Calculated properties

Crystal & Space group & System & Method & Result \\
\hline
monoclinic MgVO$_2$ & C2/m, No. 12 & Sr$_{Mg}$ center, 1 in 8 & PBEsol+DMFT & long-time d-shell moment in the paramagnet (maximum over sites) 2.897 Bohr magnetons; max. instantaneous d moment 2.973 Bohr magnetons \\
orthorhombic NbPtSi (010) surface & Pnma, No. 62 & 7.6 Å film & PBEsol+DMFT & long-time d-shell moment in the paramagnet (maximum over sites) 0.309 Bohr magnetons; max. instantaneous d moment 1.778 Bohr magnetons; quasiparticle mass enhancement 1/Z 1.150 \\
cubic TiPdPb & F-43m, No. 216 & neutral Va$_{Pb}$ center, 24-atom cell & PBEsol+DMFT & long-time d-shell moment in the paramagnet (maximum over sites) 0.222 Bohr magnetons; max. instantaneous d moment 1.668 Bohr magnetons \\
NaMoCl6 & R-3 & - & PBEsol+DMFT & long-time d-shell moment in the paramagnet (maximum over sites) 0.908 Bohr magnetons; max. instantaneous d moment 1.818 Bohr magnetons \\